formula, case, functional, remark, mean energy of the majority-spin V d level in the valence band above the valence band edge [eV], bottom of the majority-spin V d level in the valence band (above the valence band edge) [eV], "top of the majority-spin vanadium d level in the valence band, referenced to the valence band top [eV]", fractional occupation of the majority-channel V d level in the valence band [%], share on V of the majority-spin V d level in the valence band [%]
bulk SiGe (F-43m) in which 3.12% of the germanium sites are occupied by vanadium (impurity density 7.3×10²⁰ cm⁻³), "ordered alloy, neutral dopants in a periodic supercell, undoped r2SCAN lattice parameters, without SOC", LAK on r²SCAN geometries, not checked against measurements, -0.54, -1.26, -0.20, 99, 53